We ran transition-state theory on r²SCAN+rVV10 on W(CO)6 adsorbed on a full inhibitor layer of aniline (bound by aniline → C6H6N* + ½ H2; 4.5 per nm²) on bare TiN(100) surface (1.78 nm² periodic slab, gas held at 10 Pa) (remark: not checked against measurements; its electronic state is in doubt; with estimated vibrations) and found that its log10 of the equilibrium fractional coverage by the intact molecule, ignoring reactions (250 °C) is -10.4.

When the reaction O-H* + HfCp(NMe2)3 → O-Hf(C5H5)(NMe2)2* + HNMe2 (HfCp(NMe2)3 = (cyclopentadienyl)tris(dimethylamido)hafnium) at a full inhibitor layer of 1-octanethiol (bound by OctSH + OH* → C8H17S* + H2O; 4.2 per nm²) on a-HfO₂ slab with 6.7 surface OH per nm² (1.19 nm² periodic slab, gas held at 10 Pa) is calculated with transition-state theory on r²SCAN+rVV10 (remark: not checked against measurements; from a constrained structure, not a true saddle; one patch of a glass that a learned potential made; with estimated vibrations), the log10 of the prefactor of the reaction from the adsorbed state in s⁻¹ (250 °C) is 8.1 and the log10 of the rate constant of the reaction from the adsorbed state in s⁻¹ (250 °C) is -112.9.

When the reaction [C4H8O]H* + MoCl5 → [C4H8O]MoCl4* + HCl at a full inhibitor layer of butanal (bound by butanal + H* → C4H9O*; 3.0 per nm²), less one molecule per cell, on monoclinic ZrO₂(-111), hydroxylated (4.5 bridging OH per nm²) (1.33 nm² periodic slab, gas held at 10 Pa) is calculated with transition-state theory on rev-vdW-DF2//r²SCAN+rVV10 (remark: not checked against measurements; other bonds change too; with estimated vibrations), the log10 of the net rate per site in s⁻¹, ignoring competing reactions (250 °C) is 4.1, the log10 of the net rate per site in s⁻¹, ignoring competing reactions (400 °C) is 4.1 and the log10 of the net rate per site in s⁻¹, ignoring competing reactions (550 °C) is 3.8.

We ran HSE06-D3(BJ)//r²SCAN+rVV10 on the reaction RuCpEt(CO)2 → Ru(C5H5)Et(CO)* + CO (RuCpEt(CO)2 = dicarbonyl(cyclopentadienyl)(ethyl)ruthenium) at a full inhibitor layer of acetic acid (bound by AcOH + OH* → C2H3O2* + H2O; 3.4 per nm²) on amorphous SiO2 with 4.1 OH per nm² (1.45 nm² cell) (remark: not checked against measurements; an unconfirmed saddle; one patch of a glass that a learned potential made; the slab has a lower form) and found that its transition-state energy (relative to the separated reactants) is 1.61 eV, its activation barrier (from the adsorbed state) is 2.36 eV and its shift of the transition-state energy by the inhibitor (inhibited less uninhibited surface, each at its best site) is 0.31 eV.

When the reaction C6H9* + H2O → hexyne + OH* at a full inhibitor layer of 3-hexyne (bound by hexyne → C6H9* + H*; 2.6 per nm²) on clean C54-TiSi₂(001) surface (1.57 nm² supercell) is calculated with RPBE//r²SCAN+rVV10 (remark: r2SCAN+rVV10 missed its lab check on layers' densities and losses; the slab has a lower form), the desorption energy of the gaseous product is -0.06 eV.

When tetrakis(dimethylamido)hafnium adsorbed on bare Ru(10-10) surface (0.92 nm² supercell) is calculated with RPBE//r²SCAN+rVV10 (remark: not checked against measurements; crowded by its periodic images; its electronic state is in doubt; r2SCAN+rVV10's magnetism here may be an artefact), the molecular adsorption energy (negative if bound) is -0.67 eV.

When tris(methylcyclopentadienyl)yttrium adsorbed on a full inhibitor layer of (dimethylamino)trimethylsilane (bound by SiMe3(NMe2) → SiC5H14N* + ½ H2; 2.0 per nm²), less one molecule per cell, on bare W(110) surface (1.48 nm² supercell) is calculated with transition-state theory on optB88-vdW//r²SCAN+rVV10 (remark: not checked against measurements; with estimated vibrations), the Arrhenius activation energy of molecular desorption (250 °C) is 2.47 eV, the log10 of the rate constant of molecular desorption in s⁻¹ (150 °C) is -9.6, the log10 of the rate constant of molecular desorption in s⁻¹ (250 °C) is -4.0 and the log10 of the rate constant of molecular desorption in s⁻¹ (350 °C) is -0.2.

When bis(ethylcyclopentadienyl)ruthenium adsorbed on a full inhibitor layer of butanethiol (bound by BuSH → C4H9S* + H*; 2.5 per nm²), less one molecule per cell, on bare TiC(100) surface (1.21 nm² supercell) is calculated with rev-vdW-DF2//r²SCAN+rVV10 (remark: not checked against measurements), the molecular adsorption energy (negative if bound) is -1.08 eV.

We ran transition-state theory on optB88-vdW//r²SCAN+rVV10 on MoOCl4 adsorbed on a-InGaZnO₄ slab with 6.9 surface OH per nm² (1.16 nm² periodic slab, gas held at 10 Pa) (remark: not checked against measurements; includes a rearrangement of the surface; one patch of a glass that a learned potential made; the adsorbed molecule has a nearly broken bond; the slab has a lower form) and found that its log10 of the equilibrium fractional coverage by the intact molecule, ignoring reactions (250 °C) is 0.0.

We ran transition-state theory on r²SCAN+rVV10 on the reaction [C4H9S]* + HfI4 → I* + [C4H9S]HfI3 at a full inhibitor layer of butanethiol (bound by BuSH → C4H9S* + ½ H2; 6.1 per nm²), less one molecule per cell, on bare Cu(111) surface (1.48 nm² periodic slab, gas held at 10 Pa) (remark: not checked against measurements; from a constrained structure, not a true saddle; the separated products may be too high; with estimated vibrations) and found that its log10 of the net rate per site in s⁻¹, ignoring competing reactions (150 °C) is -10.7, its log10 of the net rate per site in s⁻¹, ignoring competing reactions (250 °C) is -9.0 and its log10 of the net rate per site in s⁻¹, ignoring competing reactions (350 °C) is -7.7.

We ran r²SCAN+rVV10 on the reaction Cl* + PH2(tBu) → H* + PH(tBu)Cl (PH2(tBu) = (tert-butyl)phosphine) on Cl-terminated Si₀.₅Ge₀.₅(100)-(2×1) (one Cl per dimer atom) (1.22 nm² supercell) (remark: one random arrangement of the alloy) and found that its length of the new H-Ge bond in the product is 1.53 Å.

We ran r²SCAN+rVV10 on tetrakis(dimethylamido)hafnium adsorbed on a full inhibitor layer of butanal (bound by butanal → C4H7O* + ½ H2; 5.4 per nm²), less one molecule per cell, on bare Pt(111) surface (1.67 nm² supercell) (remark: the reference layer relaxed to a lower form) and found that its shortest distance from the molecule's N to an inhibitor's H is 2.43 Å, its height of the precursor's Hf above the undisturbed layer's top heavy atom is 1.7 Å and its net Bader charge of the adsorbed molecule is 0.03 e.